Q: What does r2SCAN+rVV10 give for Cu2ZrTe3 (space group C2/m) (remark: only rough, in a semimetal)?
A: The intermediate principal plasma energy normalized to the largest is 0.40.

Q: What does r2SCAN+rVV10 give for Ti$_2$Zn$_3$Al$_3$ (space group No. 47)?
A: The intermediate principal plasma energy normalized to the largest is 0.95, the flat-surface absorptance averaged over the solar spectrum is 48 %, the visible light transmittance of a film 10 nm thick is 23 %, the negative of the ratio of the real to the imaginary part of the permittivity at 1550 nm is 0.61, the 1550 nm reflectivity is 66 % and the ΔR between polarizations at 1550 nm is 8 points.

Q: What does r2SCAN+D4 give for TiSeBr (space group No. 11) (remark: only rough, in a semimetal)?
A: The intermediate principal plasma energy normalized to the largest is 0.13.

Q: What does DFT (r2SCAN) give for Hf$_3$Ni$_2$Si$_3$ (space group No. 63)?
A: The intermediate principal plasma energy normalized to the largest is 0.96, the flat-surface absorptance averaged over the solar spectrum is 49 %, the visible light transmittance of a film 10 nm thick is 26 %, the negative of the ratio of the real to the imaginary part of the permittivity at 633 nm is 0.00, the 633 nm reflectivity is 48 % and the ΔR between polarizations at 633 nm is 7 points.

Task: estimate the DFT (r2SCAN) result for Zr$_3$TaN$_2$ (space group No. 63).
Answer: intermediate principal plasma energy normalized to the largest 0.62, flat-surface absorptance averaged over the solar spectrum 47 %, visible light transmittance of a film 10 nm thick 27 %, negative of the ratio of the real to the imaginary part of the permittivity at 633 nm 0.00, 633 nm reflectivity 44 % and ΔR between polarizations at 633 nm 6 points

Q: What does r2SCAN+D4 give for 1T-TiSe$_2$ (space group No. 164)?
A: The intermediate principal plasma energy normalized to the largest is 1 and the flat-surface absorptance averaged over the solar spectrum is 58 %.

Task: estimate the DFT (r2SCAN) result for Ti$_4$SiN$_3$ (space group No. 194).
Answer: intermediate principal plasma energy normalized to the largest 1, flat-surface absorptance averaged over the solar spectrum 35 %, visible light transmittance of a film 10 nm thick 23 %, negative of the ratio of the real to the imaginary part of the permittivity at 633 nm 0.469, 633 nm reflectivity 68 % and ΔR between polarizations at 633 nm 12 points

Q: What does DFT (r2SCAN) give for Cr$_5$Se$_6$S$_2$ (space group No. 164)?
A: The intermediate principal plasma energy normalized to the largest is 1, the flat-surface absorptance averaged over the solar spectrum is 64 %, the visible light transmittance of a film 10 nm thick is 41 %, the negative of the ratio of the real to the imaginary part of the permittivity at 633 nm is 0.00, the 633 nm reflectivity is 38 % and the ΔR between polarizations at 633 nm is 9 points.

Task: estimate the DFT (r2SCAN) result for L10 NiPt.
Answer: intermediate principal plasma energy normalized to the largest 1, flat-surface absorptance averaged over the solar spectrum 27 %, visible light transmittance of a film 10 nm thick 19 %, negative of the ratio of the real to the imaginary part of the permittivity at 633 nm 0.74, 633 nm reflectivity 72 % and ΔR between polarizations at 633 nm 3 points

Task: estimate the r2SCAN+rVV10 result for Hg$_4$In$_5$Te (space group No. 166).
Answer: intermediate principal plasma energy normalized to the largest 1, flat-surface absorptance averaged over the solar spectrum 21 %, visible light transmittance of a film 10 nm thick 19 %, negative of the ratio of the real to the imaginary part of the permittivity at 633 nm 0.95, 633 nm reflectivity 76 % and ΔR between polarizations at 633 nm 2 points

Q: What does r2SCAN+rVV10 give for MgSn$_2$Sb$_2$ (space group No. 36)?
A: The intermediate principal plasma energy normalized to the largest is 0.99, the flat-surface absorptance averaged over the solar spectrum is 33 %, the visible light transmittance of a film 10 nm thick is 11 %, the negative of the ratio of the real to the imaginary part of the permittivity at 633 nm is 0.08, the 633 nm reflectivity is 65 % and the ΔR between polarizations at 633 nm is 12 points.

Q: What does r2SCAN+rVV10 give for Hg4TeSe2S (space group I-42m) (remark: only rough, in a semimetal)?
A: The intermediate principal plasma energy normalized to the largest is 0.85.

Task: estimate the DFT (r2SCAN) result for Zr$_2$RhCu (space group No. 11).
Answer: intermediate principal plasma energy normalized to the largest 0.94, flat-surface absorptance averaged over the solar spectrum 42 %, visible light transmittance of a film 10 nm thick 25 %, negative of the ratio of the real to the imaginary part of the permittivity at 633 nm 0.09, 633 nm reflectivity 55 % and ΔR between polarizations at 633 nm 10 points

Task: estimate the DFT (r2SCAN) result for CaCu5-type LaNi$_5$.
Answer: intermediate principal plasma energy normalized to the largest 0.82, flat-surface absorptance averaged over the solar spectrum 37 %, visible light transmittance of a film 10 nm thick 20 %, negative of the ratio of the real to the imaginary part of the permittivity at 250 nm 0.23, 250 nm reflectivity 43 % and ΔR between polarizations at 250 nm 4 points

Task: estimate the r2SCAN+rVV10 result for ScTiB$_4$ (space group No. 191).
Answer: intermediate principal plasma energy normalized to the largest 1, flat-surface absorptance averaged over the solar spectrum 49 %, visible light transmittance of a film 10 nm thick 27 %, negative of the ratio of the real to the imaginary part of the permittivity at 633 nm 0.00, 633 nm reflectivity 44 % and ΔR between polarizations at 633 nm 5 points

Q: What does DFT (r2SCAN) give for spinel CuCr$_2$Te$_4$?
A: The intermediate principal plasma energy normalized to the largest is 1, the flat-surface absorptance averaged over the solar spectrum is 61 %, the visible light transmittance of a film 10 nm thick is 36 %, the negative of the ratio of the real to the imaginary part of the permittivity at 532 nm is 0.00, the 532 nm reflectivity is 39 % and the ΔR between polarizations at 532 nm is 0 points.